Calculated properties

reduced-density amorphous InGaZnO4 (ρ = 5.53 g cm⁻³), O atom (neighbours Ga at 1.88 Å (which has 4 O), Zn at 2.00 Å (4 O), Zn at 2.13 Å (4 O), In at 2.26 Å (4 O); 3.31 Å from the defect) at an O vacancy (charge +1; the missing O was bonded to 2 In and 1 Ga; nearest metals In at 1.9 Å, In at 2.2 Å, Ga at 2.9 Å, Ga at 3.2 Å and Zn at 3.2 Å) | HSE06 on r²SCAN geometries (remark: not checked against measurements; a learned potential made the glass; this form is never the stable one in HSE06) | Fermi contact coupling A_iso of ¹⁷O: -50.8 MHz | oxygen-17 principal hyperfine parameter A of smallest magnitude: -38.6 MHz | ¹⁷O hyperfine coupling Ayy (intermediate-magnitude principal value): -38.6 MHz | largest-magnitude principal component of the oxygen-17 hyperfine interaction: -75.2 MHz
gas-phase ion-pair formation e⁻ + Ni(dmap) → Ni⁻ + dmap⁺ (rearranged) + e⁻, dmap: 1-dimethylamino-2-propoxo | r²SCAN-D4//ωB97X-D3(BJ) (remark: not checked against measurements; the double hybrid and the other functionals disagree) | thermochemical threshold at 0 K: 7.72 eV
Si(NH2)2F-NHSiH3 (silicon nitride cluster model) + OH⁻ in water at the first intermediate of Si-N cleavage, 4 further explicit waters, etchant at 1 mol/L, associative path; at this point: adduct | ωB97M-V/SMD//B3LYP-D4 | Si(central)–N(leaving) Wiberg index: 0.72 | central Si atomic charge (IAO): 1.78 e | charge of the departing N atom in the intrinsic atomic orbital basis: -1.18 e | Wiberg bond index of the newly formed Si–O bond: 0.51
gas-phase reaction AsH2(SMe) → AsH + MeSH | PBE0-D3(BJ) | transition-state imaginary wavenumber (magnitude): 641 cm^-1 | interatomic distance between arsenic and hydrogen in the transition state, for the bond that breaks: 2.067 Å | interatomic distance between arsenic and sulfur in the transition state, for the bond that breaks: 2.412 Å | forming S-H bond length in the transition state: 1.404 Å